First-principles data

Crystal & Symmetry & System & Functional & Remark & Result \\
\hline
HfO2 & Pca2_1, no. 29 & nitrogen at the oxygen position next to scandium at the hafnium position (N_O–Sc_Hf), charge +1, spin 1/2, on the O site with 3 Hf at a mean 2.10 Å, about C1 symmetry, nucleus: O with 1 N at 1.39 Å, 2 Hf at 2.20 to 2.41 Å and 1 Sc at 2.27 Å, 1.39 Å from the atom with the most spin & r2SCAN on HSE06 geometries & the electron may be partly the host's own & quadrupole coupling eQVzz/h of ¹⁷O -11.3 MHz; net spin on the atom (in its Voronoi cell) 0.123 electrons \\
MeCpH* on Rh(100) & - & MeCpH: 1-methylcyclopentadiene & optB88-vdW//rev-vdW-DF2 & the same calculation in rev-vdW-DF2 missed its lab check & adsorption energy (negative if bound) -2.55 eV; formation energy (against CH4(g) and H2(g)) 3.89 eV \\
a parallel bilayer of H-WTe2 on ZrS2 in AbC BcB stacking & - & sites lettered from the bottom, anions in capitals, strained to a common lattice & HSE06 on r2SCAN+rVV10 geometries & not checked against measurements; rough, as the gap is nearly or fully closed & calculated band gap 0.01 eV \\
anion-substituted WZ Al0.67Sc0.33N ([As] = 4.17% of anions) & - & stress-free, one quasi-random Al32Sc16N46As2 cell, uniform polarization reversal through the layered hexagonal structure & r2SCAN & not checked against measurements & switching barrier 162.5 meV per formula unit; energy of the reversed state relative to the start, with the dopants left in place 3.2 meV per formula unit; spontaneous polarization (half the charge switched along c) 110.4 μC/cm² \\
gaseous Ir(iPr-amd)(CO) & - & name: carbonyl(N,N'-diisopropylacetamidinato)iridium & G0W0@ωB97X-D3(BJ)//ωB97X-D3(BJ) & not checked against measurements & binding energy of occupied level 19 (counted from the highest, with levels of like energy grouped) 16.5 eV; binding energy of occupied level 20 (counted from the highest, with levels of like energy grouped) 17.0 eV; binding energy of occupied level 21 (counted from the highest, with levels of like energy grouped) 17.6 eV; binding energy of occupied level 22 (counted from the highest, with levels of like energy grouped) 18.2 eV; binding energy of occupied level 23 (counted from the highest, with levels of like energy grouped) 19.0 eV; binding energy of occupied level 24 (counted from the highest, with levels of like energy grouped) 20.4 eV \\
gas-phase TS for protolytic formation of Pt(CH3CH2O)(CH3)(CO)2 from Pt(CH3)2(CO)2 and CH3CH2OH with release of CH4 & - & singlet path & ωB97X-D3(BJ) & - & H-C distance (forming bond) 1.36 Å; H-C Mayer bond order (forming bond) 0.52 \\
In-Ga-Zn oxide (amorphous, 1:2:1 metal atomic ratio) & - & O atom (bonded to 2 Ga and 1 Zn; to 2 Ga and 2 Zn without the defect; 2.91 Å from the defect) at an O vacancy with one H 3.3 Å away (charge -1; as H on metal; the missing O was bonded to 2 Ga and 1 Zn; the metals nearest to the vacant site are In at 1.5 Å, Ga at 1.8 Å, Zn at 2.1 Å, In at 3.2 Å and Ga at 3.3 Å) & HSE06 on r2SCAN geometries & such values missed their lab check; a learned potential made the glass; metals trap two of the electrons, and in HSE06 such forms are almost never as stable as charge +1 & quadrupole coupling C_Q of ¹⁷O 5.46 MHz \\
perovskite cell of 8 CaTiO3 units with co-substitution of 3 Ca by Nd and 3 Ti by Al & - & one quasi-random cell, stress-free, space group P1, pseudocubic axes a ≤ b ≤ c & LDA & not checked against measurements; the perovskite cell's tilts and polarity may come from its cation order & mean bond angle at the anions that join octahedra 157.0 degrees; largest deviation of a cell angle from 90° 0.4 degrees \\
amorphous Ga-Zn-O with Ga:Zn = 1:1 & - & Ga atom (with a share of the trapped electrons; neighbours O at 1.87, 1.89 and 1.96 Å; nearest metal Zn at 2.37 Å; 2.72 Å from the defect) at an O vacancy holding one H (charge -1; as H on metal; the missing O was bonded to 1 Ga and 2 Zn; nearest metals Zn at 1.5 Å, Zn at 2.1 Å, Ga at 2.7 Å, Ga at 2.9 Å and Ga at 3.4 Å) & r2SCAN ΔSCF & not checked against measurements; a learned potential made the glass; metals trap two of the electrons; without the cell's charged background, about 0.2 eV higher per unit of positive charge & core-level Ga 2p binding-energy shift (relative to its element's mean in the defect-free film) -0.97 eV \\
EtSH adsorbed on fluorinated bixbyite In2O3(111), with 10.1 F per nm² & - & coverage 0.56 per nm², intact & r2SCAN+rVV10 & one of several forms of this termination & shortest bond from adsorbate S to surface In 2.63 Å \\
V_O near the interface of orthorhombic HfO2 with its (100) face on amorphous SiO2 & - & 5.0 Å into the amorphous SiO2 from interface 1, total charge 0, reaction: Si-Si + H2O → Si-OH + H-Si & RPBE & one path at one site in one model; may include a change elsewhere in the stack; the products have a lower arrangement; not checked against measurements & reverse barrier 2.28 eV \\
α-cristobalite SiO2(101) with 4.9 single silanols per nm² & - & surface O atom (bonded to Si, and to Sb of the adsorbate; 0.4 Å below the adsorbate-free surface's top heavy atom) beside the adsorbed product of the step O-Sb(NMe2)2* + H → O-Sb(NMe2)(NMeCH2)* + H2 (earlier: Sb(NMe2)3 binds at O-H and loses NMe2 as HNMe2), coverage 0.61 per nm² & r2SCAN+rVV10 & the product may have lower forms & bond length O-Si 1.61 Å; bond length O-Sb (to the adsorbate) 1.97 Å \\
initially bare Ru(10-10), then modified (added O: 17.4 per nm²) & - & recoil ejection of O from the surface, kick along the outward normal to the O atom, which has 2 O-Ru bonds to the surface and is outermost, 0.92 nm² cell at 0 K, one trajectory after a recoil of 6.749 eV & r2SCAN molecular dynamics & - & force pulling the O back (at 6.14 fs) 3.94 eV/Å; force pulling the O back (at 13.39 fs) 3.17 eV/Å; force pulling the O back (at 22.59 fs) 2.39 eV/Å; force pulling the O back (at 34.46 fs) 1.49 eV/Å; force pulling the O back (at 49.48 fs) 0.77 eV/Å; force pulling the O back (at 72.99 fs) 0.30 eV/Å \\
alpha-quartz GeO2 & - & aluminum at the germanium position next to phosphorus at the germanium position (Al_Ge–P_Ge), charge +1, spin 1/2, about C1 symmetry, nucleus: O with 1 Al at 1.69 Å and 1 Ge at 1.72 Å, 2.73 Å from the atom with the most spin & HSE06 & HSE06, which gave the structure, may spread the hole too far & principal ¹⁷O hyperfine value (smallest in size) 6.82 MHz; principal ¹⁷O hyperfine value (middle in size) 6.98 MHz; principal ¹⁷O hyperfine value (largest in size) -22.6 MHz; core-polarization part of the isotropic ¹⁷O hyperfine coupling 8.23 MHz \\
In-Ga-Zn oxide (amorphous, 1:3:2 metal atomic ratio) & - & nearest metal to an H on metal at interstitial H (charge -1) & r2SCAN ΔSCF & not checked against measurements; a learned potential made the glass; some sites aren't minima in HSE06; some sites include a lasting rearrangement of the glass; most sites probably have a lower form & scatter (1σ) of the core-level Zn 2p binding-energy shift (over 14 sites where that is Zn) 0.22 eV \\
one N2 molecule on a freestanding defect-free InSe single layer & - & in its well within the opening & HSE06-D3(BJ) on r2SCAN+rVV10 geometries & - & calculated gap between the filled and empty levels at Γ (in a periodic sheet of 64 atoms) 2.26 eV \\
reaction AlH(CH3)2* → AlH(CH3)* + CH3* on Al-terminated γ-TiAl(110) precovered with 4.4 N(CH3)2 per nm² & - & 1.37 nm² cell & rev-vdW-DF2 & this method missed its lab check on clean surfaces' barriers; the layer rearranges into a higher form than its reference, and a lower one may exist; an adsorbed state may be short-lived; only an estimate, as no saddle converged; further bonds break past the saddle & activation barrier from the adsorbed reactant 0.60 eV \\
monoclinic ZrO2 & P2_1/c, no. 14 & zirconium self-interstitial (Zr_i), net spin 0 μB at charge 0 and 1 μB at charge -1, in a metastable form at charge 0 & DD-r2SCAN & a lower electronic state was found; from an extrapolated curve; such values missed their lab check & relaxation energy (charge -1, from the geometry of charge 0) 1.24 eV \\
amorphous In-Ga-O with In:Ga = 1:5 & - & In atom (bonded to 6 O; 3.70 Å from the defect) at an O vacancy (charge +2; the missing O was bonded to 3 Ga; nearest metals Ga at 1.9 Å, Ga at 1.9 Å, Ga at 2.0 Å, Ga at 3.5 Å and Ga at 3.6 Å) & HSE06 on r2SCAN geometries & such values missed their lab check, which had only other elements; a learned potential made the glass & quadrupole coupling C_Q of ¹¹⁵In -168 MHz \\
γ-InSe (R3m) with As on 6.25% of the Se sites (1.1×10²¹ cm⁻³) & - & bulk layered crystal, periodic array of neutral dopants, site beside 3 In (in its layer's lower half, along z), at the undoped r2SCAN+rVV10 lattice, site symmetry 3m, no spin-orbit coupling & TASK on r2SCAN+rVV10 geometries & the same calculation in HSE06 missed its lab check; another form is close in energy, and other methods may prefer it & optical effective mass along c (undoped host with as many holes in rigid bands) 0.356 m_e; optical effective mass perpendicular to c (undoped host with as many holes in rigid bands) 1.32 m_e \\
wurtzite ZnO & P6_3mc, no. 186 & silver at the zinc position next to a lithium interstitial defect (Ag_Zn–Li_i), charge 0, Cs symmetry, local vibrational mode: the 6th highest of 6, mostly of atoms other than the defect's Li, in a phonon gap & r2SCAN & - & share of the mode's kinetic energy (on an O 1.82 Å from the defect's Li) 0.41; share of the mode's kinetic energy (on a nearby O, the higher in share of 2 such) 0.18; share of the mode's kinetic energy (on a nearby O, the lower in share of 2 such) 0.08; share of the mode's kinetic energy (on a Zn 2.49 Å from the defect's Li) 0.06; share of the mode's kinetic energy (on a Zn 2.43 Å from the defect's Li) 0.06; share of the mode's kinetic energy (on the defect's Li) 0.03 \\
amorphous Ga2O3 & - & H atom (neighbours Ga at 1.60 Å (which has 4 O); nearest O at 2.52 and 2.60 Å) at interstitial H (charge -1; as H on metal; nearest metals Ga at 1.6 Å, Ga at 2.3 Å, Ga at 3.0 Å, Ga at 3.1 Å and Ga at 3.2 Å) & LAK on r2SCAN geometries & such values missed their lab check, which had only other elements; a learned potential made the glass; usually not the lowest form at this charge & quadrupole coupling C_Q of ²H 0.075 MHz; field-gradient asymmetry η 0.09 \\
Mo2C & Pbcn, no. 60 & Re solute, rich limits set by the pure elements or spontaneous vacancies, ignoring other compounds & RPBE on r2SCAN geometries & not checked against measurements & equilibrium activation energy of diffusion as an interstitial, from its most stable site (Mo-rich) 6.08 eV; equilibrium activation energy of diffusion as an interstitial, from its most stable site (C-rich) 6.36 eV \\
In-Ga-Zn oxide (amorphous, 1:1:2 metal atomic ratio) & - & Zn atom (bonded to 4 O; 2.47 Å from the defect) at interstitial H (charge -1; as a hydroxyl; nearest metals Zn at 2.5 Å, Zn at 2.6 Å, Zn at 2.6 Å, Zn at 2.6 Å and In at 2.7 Å) & r2SCAN & such values missed their lab check; a learned potential made the glass; it may ionize in a larger cell; metals trap two of the electrons, and in HSE06 such forms are almost never as stable as charge +1; includes a lasting rearrangement of the glass; the sign means little, as η is near 1 & quadrupole coupling C_Q of ⁶⁷Zn 24.1 MHz; field-gradient asymmetry η 0.92 \\
chlorinated α-Al2O3(0001), with 5.1 terminal Cl and 5.1 bridging OH per nm² & - & N atom (in C4H13N2Si; bonded to 2 C and Si) of the adsorbed product of the step O-H* + SiH(NMe2)3 → O-SiH(NMe2)2* + HNMe2, coverage 0.73 per nm² & PBEsol ΔSCF on r2SCAN+rVV10 geometries & its lab check passed, but had no case like this; the product may have lower forms & core-level N 1s binding energy (from the vacuum level of the adsorbate-free surface, calibrated to one measured line) 405.39 eV \\
amorphous Al2O3 film on amorphous InGaZn4O7 & - & Zn atom (bonded to 3 O at 1.93 to 2.10 Å and 1 N at 2.04 Å; bonded to the added N; 5.4 Å into the amorphous InGaZn4O7 from the interface) at N on O's site with added H (charge 0; 6.8 Å into the amorphous InGaZn4O7 from the interface) in a stack & PBEsol ΔSCF on HSE06 geometries & atoms' shifts narrowly missed their lab check; one small model of the interface; includes a wider rearrangement of the stack & core-level Zn 2p binding-energy shift (relative to the mean line inside the amorphous InGaZn4O7 without the defect) 0.20 eV; initial-state part of the Zn 2p shift (relative to the mean line inside the amorphous InGaZn4O7 without the defect) 0.46 eV; final-state (screening) part of the Zn 2p shift (relative to the mean line inside the amorphous InGaZn4O7 without the defect) -0.26 eV \\
bare Ta(110) & - & O atom (bonded to 3 Ta of the surface) of reacted NO (split into N (on Ta) and O (on Ta)), coverage 0.81 per nm² & r2SCAN on r2SCAN+rVV10 geometries & other products may be lower & Bader charge of O (ground state) -1.24 e; Bader charge of O (with the core hole, counting its charge) -0.80 e; adsorbate's gain of Bader electrons with the core hole (which overstates the charge transfer) 0.56 \\
amorphous In-Zn-O with In:Zn = 1:3 & - & Zn atom (bonded to 4 O at 1.98 to 2.05 Å) (the lower in coupling of 2 such), defect-free, quenched sample 7 & r2SCAN & such values missed their lab check; a learned potential made the glass & quadrupole coupling C_Q of ⁶⁷Zn 21.5 MHz; field-gradient asymmetry η 0.53 \\
O-site F in amorphous In-Zn mixed oxide ([In]:[Zn] = 1:2) & - & at an O site originally bonded to Zn at 1.92 Å, Zn at 1.99 Å, Zn at 2.08 Å, In at 2.10 Å & DD-PBE0 & a learned potential made the glass; not checked against measurements; one site in one model & Fermi level, counted upwards from the conduction band minimum, at which the ion takes two electrons and parts into a neutral O vacancy and a distant ion (charge +1) 0.28 eV \\
the reaction Al(C2H5)3* → Al(C2H5)2* + C2H5* on Al-terminated θ-CuAl2(001) precovered with 1.1 iPr-amd per nm² & - & 1.83 nm² cell, iPr-amd: N,N'-diisopropylacetamidinate & harmonic transition-state theory on rev-vdW-DF2 & this method missed its lab check on clean surfaces' barriers; the surface itself rearranges; the layer rearranges into a higher form than its reference, and a lower one may exist; no saddle was found on the path; may be too fast, as any rise to the separated fragments isn't counted & log10 of the forward rate constant in s⁻¹ (200 °C) 11.4; log10 of the forward rate constant in s⁻¹ (300 °C) 11.6; log10 of the forward rate constant in s⁻¹ (400 °C) 11.9 \\
a-Ru50Mo50 & - & melt-quenched, atoms at rest & PBEsol + Kubo-Greenwood & the same calculation in r2SCAN missed its lab check on glasses; a learned potential made the glass & residual resistivity 101 μΩ cm \\
β-Si3N4(0001) slab terminated by 6.0 NH2 and 6.0 NH per square nanometer of surface & - & O atom (in a molecule with no bond to the surface; bonded to H and C; accepting an H bond from N, donating an H bond to N) of intact adsorbed BuOH, coverage 0.67 per nm² & PBEsol ΔSCF on r2SCAN+rVV10 geometries & its lab check passed, but had no case like this & core-level O 1s binding energy (from the vacuum level of the adsorbate-free surface, calibrated to one measured line) 536.15 eV \\